Formula; System; Method; Remark; Result
OH-terminated m-HfO2(-111) (terminal OH: 2.3 nm⁻², bridging OH: 2.3 nm⁻²); "Cl atom (in Cl3Zr; bonded to Zr, and to Hf of the surface; Cl-Zr 2.53 Å, Cl-surface Hf 2.69 Å) of the adsorbed product of the step O-H* + ZrCl4 → O-ZrCl3* + HCl, θ = 0.76 nm⁻²"; HSE06 ΔSCF on r2SCAN+rVV10 geometries; "not checked against measurements; the product may have lower forms"; Cl 2p3/2 CLS vs. Zr-bonded Cl in gas-phase ZrCl4 -2.11 eV
clean NiSi(010) (Pnma setting, b the shortest axis); Cl atom (bonded to B) of intact adsorbed BCl3, θ = 0.89 nm⁻²; RPBE ΔSCF on r2SCAN+rVV10 geometries; "not checked against measurements; the thin slab distorts; the surface is metastable, as it has a lower form; at best metastable, as a reacted form is lower"; ΔBE(Cl 2p3/2) vs. Cl bonded to B in BCl3(g) (adsorbate-free surface work function Φ added) -2.95 eV
(2×2)-O/Ru(0001) (0.25 ML, hcp hollow); "Cl atom (bonded to Zr, and to Ru of the surface; one of 2 alike) of intact adsorbed ZrCl4, θ = 0.99 nm⁻²"; PBEsol ΔSCF on r2SCAN+rVV10 geometries; not checked against measurements; ΔBE(Cl 2p3/2) vs. Cl bonded to Zr in ZrCl4(g) (adsorbate-free surface work function Φ added) -2.17 eV
Mo(110), with half a layer of O in threefold hollows (2×1); "Cl atom (bonded to Al, and to Mo of the surface; one of 2 alike) of intact adsorbed AlCl3, coverage 0.89 per nm²"; r2SCAN ΔSCF on r2SCAN+rVV10 geometries; "not checked against measurements; at best metastable, as a reacted form is lower"; "ΔBE(Cl 2p3/2) vs. Cl bonded to Al in AlCl3(g) (adsorbate-free surface work function Φ added) -2.14 eV; initial-state term of ΔEB(Cl 2p3/2) relative to Cl attached to Al in AlCl3 gas, after adding the work function Φ of the adsorbate-free surface 0.47 eV; final-state component ΔE_final of the Cl 2p3/2 shift from Cl bonded to Al in AlCl3 gas, after addition of the work function of the surface without adsorbate -2.61 eV"
pristine RuAl(110); "Cl atom (in Cl3Nb; bonded to Nb, and to Ru of the surface) of reacted NbCl5 (split into Cl3Nb (on Al and Ru) and 2 × Cl (on Al and Ru)), θ = 1.00 nm⁻²"; RPBE ΔSCF on r2SCAN+rVV10 geometries; "not checked against measurements; other products may be lower"; core-level shift (CLS) of Cl 2p3/2, after addition of the surface's pre-adsorption work function, with respect to the mean over the distinct Cl atoms bound to Nb in the free NbCl5 molecule -2.35 eV
α-cristobalite SiO2(101) with 4.9 single silanols per nm²; "Cl atom (bonded to Nb; Cl-Nb 2.36 Å; one of 4 alike) of intact adsorbed NbCl5, coverage 0.61 per nm²"; PBEsol ΔSCF on r2SCAN+rVV10 geometries; not checked against measurements; Cl 2p3/2 BE relative to that of Cl bound to Nb in NbCl5 vapor (2.27 Å from the adjacent heavy atom) -1.44 eV
bare Si(100) slab with p(2×2) dimer buckling; "Cl atom (bonded to Al, and to Si of the surface; one of 2 alike) of intact adsorbed AlMeCl2, θ = 0.85 nm⁻²"; PBEsol ΔSCF on r2SCAN+rVV10 geometries; "not checked against measurements; at best metastable, as a reacted form is lower"; core-level Cl 2p3/2 binding-energy shift (relative to Cl bonded to Al in gaseous AlMeCl2) -1.16 eV
amorphous InGaZnO4 with 6.9 OH per nm²; Cl atom (bonded to Ga of the surface) of reacted SiHCl3 (split into Cl2HSi (on O) and Cl (on Ga)), coverage 0.86 per nm²; r2SCAN ΔSCF on r2SCAN+rVV10 geometries; "not checked against measurements; one small patch, and a learned potential made the glass; the surface is metastable, as it has a lower form; other products may be lower"; "Cl 2p3/2 CLS vs. Si-bonded Cl in gas-phase SiHCl3 -3.08 eV; initial-state contribution to the Cl 2p3/2 core-level shift relative to Cl bonded to Si in gas-phase SiHCl3 -1.78 eV; Cl 2p3/2 BE shift due to final-state effects, referenced to Cl bound to Si in SiHCl3 vapor -1.30 eV"
Ir(111) with one fcc-bound O atom per four top-layer Ir atoms (2×2 periodicity); "Cl atom (bonded to Si; one of 5 alike) of intact adsorbed Si2Cl6, θ = 0.98 nm⁻²"; r2SCAN ΔSCF on r2SCAN+rVV10 geometries; "not checked against measurements; at best metastable, as a reacted form is lower; a charge-transfer final state, so the main line may lie higher"; "ΔBE(Cl 2p3/2) vs. Cl bonded to Si in Si2Cl6(g) (adsorbate-free surface work function Φ added) -0.88 eV; final-state component ΔE_final of the Cl 2p3/2 shift from Cl bonded to Si in Si2Cl6 gas, after addition of the work function of the surface without adsorbate -1.36 eV"
am-Al2O3 with a surface F concentration of 7.2 at./nm²; "Cl atom (bonded to Ta, and to Al of the surface; Cl-Ta 2.62 Å, Cl-surface Al 2.19 Å) of intact adsorbed TaCl5, θ = 0.90 nm⁻²"; PBEsol ΔSCF on r2SCAN+rVV10 geometries; "not checked against measurements; one small patch, and a learned potential made the glass; the surface is metastable, as it has a lower form; a bond of the surface opens"; Cl 2p3/2 BE relative to that of Cl bound to Ta in TaCl5 vapor (2.27 Å from the adjacent heavy atom) -0.26 eV